Task: estimate the PET-OMat-S (machine-learned potential) result for Fe₆Co₄NiPd in C2/m, No. 12.
Answer: θ_D from the mean sound velocity 360.7 K

Q: What does vdW-DF2 give for CsKRb2Mg4As4 in I4mm?
A: The formation enthalpy is -0.75 eV per atom.

Task: estimate the PET-OMat-S (machine-learned potential) result for MgCu₂SiSe₄ in I4̄2m, No. 121.
Answer: formation enthalpy -0.53 eV per atom

Task: estimate the HSEsol result for Mo₆IrPt in Pm3̄, No. 200.
Answer: theoretical bandgap 0.00 eV

Task: estimate the DD-PBE0 result for HfZr₂SSe₅ in P3m1, No. 156.
Answer: theoretical minimum direct band gap 1.608 eV

Q: What does SevenNet-l3i5 (machine-learned potential) give for VCu3 in Fm-3m?
A: The average volume per atom is 12.5 Å³/atom.

Task: estimate the GFN1-xTB (tight binding) result for B1 vanadium(IV) carbide (+3.38% [110]/[001] shear strain).
Answer: elastic strain energy 3.094 meV/atom and shear component of the stress tensor 3.305 GPa

Q: What does DFT (PBEsol) give for LuSeCl in F-43m?
A: The conduction-band effective mass is 0.47 m0.